DFT results

trigonal Ni2PtCo3 in P3m1, (11-20)-oriented surface, slab thickness = 5.1 Å by hybrid DFT (HSE06) (remark: doubtful: it includes the strain energy of another functional's geometry) -> surface energy 1.70 J/m2
orthorhombic Cu3BaO4 in Cmmm, Te substitutional on Cu (Te_Cu) (site 2 of 2), 1 of 12 replaced by DFT-PBEsol (remark: doubtful: the moment doesn't fit the electron count, so bands are partly filled on this k-mesh) -> DOS near EF (about ±0.4 eV) 0.294 states/eV per atom, spin polarization near EF -4.08 %, total spin magnetic moment of the cell 1.86 μ_B, largest on-site spin moment 0.391 μ_B
CaIrO3 in Cmcm, (110) surface, 12.1 Å film by DFT (r2SCAN) (remark: doubtful: it includes the strain energy of another functional's geometry) -> surface energy 1.80 J/m2
CaScCu2Ga2 in P-3m1, (11-20) surface, 4.3 Å film by DFT-PBEsol -> E_vac − EF 3.79 eV
monoclinic Te3SeO8 in Pm by HSE06+D3 -> density ρ 5.305 g cm⁻³, average nearest-neighbour interatomic distance 1.798 Å, unit-cell edge length b 5.248 Å, c-axis lattice parameter 8.128 Å, cell angle beta (conventional cell) 90.75 °, mean Te–neighbor distance (3 nearest neighbors) 1.897 Å
Pt3Si in Pnma by r2SCAN+rVV10 -> DOS near EF (about ±0.4 eV) 0.292 states/eV per atom
monoclinic TaFeO4 in C2/m by PBEsol+DMFT -> largest paramagnetic-state d-shell local moment at long times 4.703 μ_B, highest instantaneous on-site magnetic moment of the d electrons 4.731 μ_B
rhombohedral InYSe2 in R-3m, Hf substitutional on Y (Hf_Y), 1 of 7 replaced by vdW-DF-C09 (remark: doubtful: the moment doesn't fit the electron count, so bands are partly filled on this k-mesh) -> total spin magnetic moment of the cell 0.776 μ_B, largest on-site spin moment 0.220 μ_B
orthorhombic CoZr3Ge2 in Pnma, (0 0 1)-oriented surface, slab thickness = 5.2 Å by DFT (r2SCAN) -> E_vac − EF 3.89 eV
monoclinic Sn2Au3Pd2 in C2/m, (1 0 0)-oriented surface, slab thickness = 9.2 Å by hybrid DFT (HSE06) (remark: doubtful: it includes the strain energy of another functional's geometry) -> surface energy 0.88 J/m2
YSc4Hf in Amm2 by DFT-PBEsol -> lowest ω_opt(Γ) (< 0 if imaginary) 66.78 cm-1
Mg2CdZn4O7 in R3m, neutral Mg-on-Zn antisite (site 1 of 4), 42-atom cell, from the pure elements by DFT (r2SCAN) -> formation energy E_f -2.49 eV
double perovskite InSr2SbO6, neutral antisite In on the Sb sublattice (In_Sb), vs. pure elements, 40 atoms/cell by hybrid DFT (HSE06) (remark: doubtful: it includes the strain energy of another functional's geometry) -> formation energy E_f 5.53 eV
MgYAuCu in F-43m by DFT-PBEsol -> lowest ω_opt(Γ) (< 0 if imaginary) 71.07 cm-1
MgZn3S2Te2 in Pm, neutral Mg-on-Zn antisite (site 1 of 3), 32-atom cell, from the pure elements by rMS-RPBEl (remark: doubtful: it includes the strain energy of another functional's geometry) -> formation energy E_f -0.93 eV
Rh4Co5 in I4/mmm by DFT-PBEsol -> DOS near EF (about ±0.4 eV) 1.450 states/eV per atom, spin polarization near EF -13.47 %, largest on-site spin moment 1.620 μ_B
Ca4Pt3 in R-3m, neutral Pt vacancy (site 2 of 2), 28-atom cell by HSEsol -> DOS near EF (about ±0.4 eV) 0.342 states/eV per atom
tetragonal Al4CuCo2Ru in I4/mmm by DFT (r2SCAN) -> formation energy -0.53 eV/atom
tetragonal In2CuNb in P4/mmm, Mo substitutional on Nb (Mo_Nb), 1 of 8 replaced by DFT (r2SCAN) -> unit-cell parameter a 4.230 Å, c-axis lattice parameter 4.000 Å, average distance from the dopant site to its 12 nearest neighbors 2.929 Å, change in cell volume per atom -0.500 %
tetragonal Sn4AgIr3Sr2 in P-4m2, neutral antisite Ag on the Sn sublattice (Ag_Sn) (site 1 of 3), simulation box of 30 atoms by DFT-PBEsol -> DOS near EF (about ±0.4 eV) 0.597 states/eV per atom
V3WMn4 in Pmmm, neutral V vacancy (14-fold site), 32-atom cell by DFT-PBEsol -> DOS near EF (about ±0.4 eV) 0.630 states/eV per atom
orthorhombic Ti3B3N in Cmcm by r2SCAN+D3(BJ)-ATM -> cell volume per atom 9.3 Å3/atom
tetragonal PdPt4Fe5 in P4/mmm by DFT (r2SCAN) -> net spin moment 1.78 Bohr magnetons per atom
Rb2NiF4 in I4/mmm, neutral Ni vacancy, 28-atom cell by DFT-PBEsol -> total spin magnetic moment of the cell 0.000 μ_B, largest on-site spin moment 1.206 μ_B
monoclinic Ga2BP3 in Cm, (0 1 0)-oriented surface, slab thickness = 10.9 Å by DFT-PBEsol -> surface energy 0.94 J/m2
rhombohedral ordered In0.2Al0.8P0.8As0.2 in R3m, (11-20)-oriented surface, slab thickness = 7.9 Å by LAK -> ionization potential (IP) 5.95 eV
HgTeCl, neutral Cl vacancy (V_Cl) in a sheet, simulation box of 36 atoms by hybrid DFT (HSE06) (remark: doubtful) -> E_vac − EF 3.99 eV
tetragonal VCs2OF5 in I4mm, (1 0 0)-oriented surface, slab thickness = 9.3 Å by DFT (r2SCAN) -> surface energy 0.16 J/m2
rhombohedral IrMg3O6 in R-3, Pt substitutional on Ir (Pt_Ir) (site 2 of 2), 1 of 4 replaced by PET-OMat-S (machine-learned potential) (remark: not the ground state) -> substitution energy 1.30 eV
Y2ScAlO6 in R-3, Ti substituting for Sc, 1 in 4 by PBEsol+U -> total spin magnetic moment of the cell 1 μ_B, largest on-site spin moment 0.844 μ_B
tetragonal CuFeO in P4/nmm, sheet, 2-layer-thick film by DFT (LDA) (remark: not the ground state) -> net spin moment 1.01 Bohr magnetons per atom
NiAl2 in I4/mmm, (100) surface, 6.0 Å film by hybrid DFT (HSE06) -> computed band gap 0.00 eV